Calculated properties

| formula | system | method | remark | result |
|---|---|---|---|---|
| amorphous Ga-Zn oxide (Ga:Zn = 2:1) | O atom (bonded to 2 Ga and 1 Zn; 2.64 Å from the defect) at interstitial H (charge -1; as H on metal; nearest metals Ga at 1.7 Å, Zn at 1.8 Å, Ga at 2.2 Å, Zn at 3.0 Å and Ga at 3.1 Å) | LAK on r2SCAN geometries | such values missed their lab check; a learned potential made the glass; usually not the lowest form at this charge | NQCC C_Q for ¹⁷O 4.83 MHz |
| In-Ga-Zn oxide (amorphous, 5:1:3 metal atomic ratio) | O atom (bonded to 3 In and 1 Zn at 1.98 to 2.41 Å), non-defective cell, melt-quench realization 5 | LAK on r2SCAN geometries | such values missed their lab check; a learned potential made the glass | NQCC C_Q for ¹⁷O 2.31 MHz |
| a-InZnO (In:Zn = 2:1) | O atom (bonded to 3 In and 1 Zn; 3.12 Å from the defect) at an O vacancy holding one H (charge -1; as H on metal; the missing O was bonded to 3 In; nearest metals In at 1.7 Å, In at 2.3 Å, In at 2.5 Å, In at 3.0 Å and In at 3.0 Å) | LAK on r2SCAN geometries | such values missed their lab check; a learned potential made the glass; the structure isn't a minimum in HSE06; it may ionize in a larger cell; metals trap two of the electrons, and in HSE06 such forms are almost never as stable as charge +1 | NQCC C_Q for ¹⁷O -2.57 MHz |
| a-InZnO (In:Zn = 1:2) | O atom (bonded to 1 In and 3 Zn at 1.96 to 2.23 Å) (the lower in coupling of 2 such), non-defective cell, melt-quench realization 4 | r2SCAN with semicore states | such values missed their lab check; a learned potential made the glass; the sign means little, as η is near 1 | NQCC C_Q for ¹⁷O 2.23 MHz |
| In-Ga-Zn oxide (amorphous, 1:1:4 metal atomic ratio) | O atom (bonded to 1 Ga and 2 Zn; 3.12 Å from the defect) at an O vacancy (charge 0; the missing O was bonded to 4 Zn; nearest metals Zn at 1.6 Å, Zn at 1.7 Å, Zn at 1.8 Å, Zn at 1.8 Å and Ga at 3.5 Å) | LAK on r2SCAN geometries | such values missed their lab check; a learned potential made the glass | NQCC C_Q for ¹⁷O 2.88 MHz |
| a-InGaO (In:Ga = 2:1) | O atom (bonded to 3 In and 1 Ga at 1.94 to 2.34 Å), non-defective cell, melt-quench realization 8 | LAK on r2SCAN geometries | such values missed their lab check; a learned potential made the glass | NQCC C_Q for ¹⁷O -2.44 MHz |
| In-Ga-Zn oxide (amorphous, 1:2:1 metal atomic ratio) | O atom (bonded to 1 In, 1 Ga and 1 Zn; 2.64 Å from the defect) at an O vacancy holding two H (charge 0; as two H on metals; the missing O was bonded to 2 Ga and 1 Zn; nearest metals Ga at 1.7 Å, Zn at 2.6 Å, Ga at 2.6 Å, Ga at 3.1 Å and Ga at 3.1 Å) | LAK on r2SCAN geometries | such values missed their lab check; a learned potential made the glass; includes a lasting rearrangement of the glass | NQCC C_Q for ¹⁷O 5.02 MHz |
| a-GaZnO (Ga:Zn = 5:1) | O atom (bonded to 3 Ga; 2.80 Å from the defect) at interstitial H (charge -1; as a hydroxyl; nearest metals Ga at 2.4 Å, Ga at 2.5 Å, Ga at 2.5 Å, Ga at 2.7 Å and Ga at 2.9 Å) | r2SCAN meta-GGA | such values missed their lab check; a learned potential made the glass; metals trap two of the electrons; includes a lasting rearrangement of the glass | NQCC C_Q for ¹⁷O 5.52 MHz; η_Q 0.39 |
| a-InGaO (In:Ga = 1:2) | O atom (bonded to 1 In and 2 Ga; 3.73 Å from the defect) at an O vacancy (charge 0; the missing O was bonded to 2 In and 2 Ga; nearest metals Ga at 1.5 Å, In at 1.8 Å, In at 2.2 Å, Ga at 2.5 Å and Ga at 3.7 Å) | r2SCAN meta-GGA | such values missed their lab check; a learned potential made the glass | NQCC C_Q for ¹⁷O 5.31 MHz; η_Q 0.39 |
| amorphous form of Ga2O3 | O atom (bonded to 3 Ga; 3.46 Å from the defect) at an O vacancy with one H 2.6 Å away (charge -1; as H on metal; the missing O was bonded to 4 Ga; the metals nearest to the vacant site are Ga at 1.5 Å, Ga at 1.8 Å, Ga at 2.3 Å, Ga at 2.3 Å and Ga at 3.3 Å) | LAK on r2SCAN geometries | such values missed their lab check; a learned potential made the glass; metals trap two of the electrons | NQCC C_Q for ¹⁷O 5.22 MHz |
| In-Ga-Zn oxide (amorphous, 4:1:1 metal atomic ratio) | O atom (bonded to 2 In, 1 Ga and 1 Zn at 1.91 to 2.21 Å), non-defective cell, melt-quench realization 5 | LAK on r2SCAN geometries | such values missed their lab check; a learned potential made the glass | NQCC C_Q for ¹⁷O -0.84 MHz |
| In-Ga-Zn oxide (amorphous, 2:1:2 metal atomic ratio) | O atom (bonded to 2 In and 1 Ga; 3.57 Å from the defect) at an O vacancy (charge +2; the missing O was bonded to 1 In, 1 Ga and 1 Zn; nearest metals Zn at 2.7 Å, Zn at 2.7 Å, Ga at 2.8 Å, In at 3.1 Å and Ga at 3.6 Å) | LAK on r2SCAN geometries | such values missed their lab check; a learned potential made the glass; includes a lasting rearrangement of the glass | NQCC C_Q for ¹⁷O 5.28 MHz |
| amorphous In-Ga-Zn oxide (In:Ga:Zn = 2:3:1) | O atom (bonded to 1 In and 2 Ga; 3.49 Å from the defect) at an O vacancy (charge +2; the missing O was bonded to 4 In; nearest metals In at 2.0 Å, In at 2.3 Å, In at 2.3 Å, In at 2.4 Å and Ga at 3.8 Å) | LAK on r2SCAN geometries | such values missed their lab check; a learned potential made the glass; includes a lasting rearrangement of the glass | NQCC C_Q for ¹⁷O 4.96 MHz |
| amorphous form of In2O3 | O atom (bonded to 3 In; 3.45 Å from the defect) at an O vacancy (charge +2; the missing O was bonded to 4 In; nearest metals In at 2.1 Å, In at 2.1 Å, In at 2.6 Å, In at 3.0 Å and In at 3.5 Å) | r2SCAN meta-GGA | such values missed their lab check; a learned potential made the glass | NQCC C_Q for ¹⁷O 5.33 MHz; η_Q 0.25 |
| amorphous In-Ga-Zn oxide (In:Ga:Zn = 3:1:1) | O atom (bonded to 1 In and 2 Ga; 3.14 Å from the defect) at an O vacancy with one H 2.7 Å away (charge -1; as H on metal; the missing O was bonded to 2 In and 1 Ga; the metals nearest to the vacant site are In at 1.5 Å, Ga at 1.7 Å, In at 2.9 Å, Zn at 3.2 Å and In at 3.3 Å) | r2SCAN meta-GGA | such values missed their lab check; a learned potential made the glass; metals trap two of the electrons, and in HSE06 such forms are almost never as stable as charge +1; includes a lasting rearrangement of the glass | NQCC C_Q for ¹⁷O 4.76 MHz; η_Q 0.27 |
| In-Ga-Zn oxide (amorphous, 3:2:1 metal atomic ratio) | O atom (bonded to 1 In and 2 Ga; 3.74 Å from the defect) at interstitial H (charge -1; as H on metal; nearest metals Zn at 1.7 Å, In at 2.0 Å, Ga at 3.0 Å, In at 3.3 Å and Zn at 3.4 Å) | r2SCAN meta-GGA | such values missed their lab check; a learned potential made the glass; usually not the lowest form at this charge; includes a lasting rearrangement of the glass | NQCC C_Q for ¹⁷O 4.03 MHz; η_Q 0.56 |
| a-InGaO (In:Ga = 1:1) | O atom (bonded to 1 In and 2 Ga; 3.35 Å from the defect) at an O vacancy (charge 0; the missing O was bonded to 2 In and 1 Ga; nearest metals Ga at 1.6 Å, In at 2.0 Å, In at 2.3 Å, In at 3.6 Å and In at 3.7 Å) | LAK on r2SCAN geometries | such values missed their lab check; a learned potential made the glass | NQCC C_Q for ¹⁷O 4.78 MHz |
| amorphous Ga-Zn oxide (Ga:Zn = 1:1) | O atom (bonded to 2 Ga and 1 Zn; 3.18 Å from the defect) at an O vacancy holding one H (charge -1; as H on metal; the missing O was bonded to 2 Ga and 1 Zn; nearest metals Zn at 1.7 Å, Ga at 1.7 Å, Ga at 2.1 Å, Zn at 3.4 Å and Ga at 3.5 Å) | HSE06 on r2SCAN geometries | such values missed their lab check; a learned potential made the glass; metals trap two of the electrons | NQCC C_Q for ¹⁷O 3.32 MHz |
| amorphous In-Ga-Zn oxide (In:Ga:Zn = 2:1:3) | O atom (bonded to 2 In and 2 Zn; 2.78 Å from the defect) at an O vacancy holding one H (charge +1; as H on metal; the missing O was bonded to 2 In and 1 Ga; nearest metals In at 2.1 Å, In at 2.3 Å, Ga at 2.7 Å, Zn at 3.0 Å and Ga at 3.2 Å) | LAK on r2SCAN geometries | such values missed their lab check; a learned potential made the glass; includes a lasting rearrangement of the glass | NQCC C_Q for ¹⁷O 3.06 MHz |
| a-InGaO (In:Ga = 3:1) | O atom (bonded to 2 In and 1 Ga at 1.91 to 2.12 Å), non-defective cell, melt-quench realization 6 | LAK on r2SCAN geometries | such values missed their lab check; a learned potential made the glass | NQCC C_Q for ¹⁷O 4.48 MHz |
| a-InZnO (In:Zn = 5:1) | O atom (bonded to 4 In; 3.48 Å from the defect) at interstitial H (charge -1; as a hydroxyl; nearest metals Zn at 2.5 Å, In at 2.7 Å, In at 2.9 Å, In at 2.9 Å and In at 3.1 Å) | LAK on r2SCAN geometries | such values missed their lab check; a learned potential made the glass; it may ionize in a larger cell; metals trap two of the electrons, and in HSE06 such forms are almost never as stable as charge +1; includes a lasting rearrangement of the glass | NQCC C_Q for ¹⁷O -2.25 MHz |
| In-Ga-Zn oxide (amorphous, 10:1:1 metal atomic ratio) | O atom (bonded to 1 In, 1 Ga and 1 Zn; to 2 In, 1 Ga and 1 Zn without the defect; 2.86 Å from the defect) at interstitial H (charge -1; as a hydroxyl; nearest metals Ga at 2.7 Å, Zn at 2.7 Å, In at 2.8 Å, In at 3.0 Å and In at 3.2 Å) | LAK on r2SCAN geometries | such values missed their lab check; a learned potential made the glass; it may ionize in a larger cell; metals trap two of the electrons, and in HSE06 such forms are almost never as stable as charge +1; includes a lasting rearrangement of the glass | NQCC C_Q for ¹⁷O 4.33 MHz |
| a-InZnO (In:Zn = 1:5) | O atom (bonded to 1 In and 3 Zn; 2.91 Å from the defect) at interstitial H (charge +1; as a hydroxyl; nearest metals Zn at 2.4 Å, Zn at 2.5 Å, Zn at 2.5 Å, Zn at 2.6 Å and In at 2.7 Å) | r2SCAN meta-GGA | such values missed their lab check; a learned potential made the glass | NQCC C_Q for ¹⁷O -1.84 MHz; η_Q 0.80 |
| a-InGaO (In:Ga = 1:5) | O atom (bonded to 1 In and 2 Ga at 1.87 to 2.10 Å), non-defective cell, melt-quench realization 5 | LAK on r2SCAN geometries | such values missed their lab check; a learned potential made the glass | NQCC C_Q for ¹⁷O 4.74 MHz |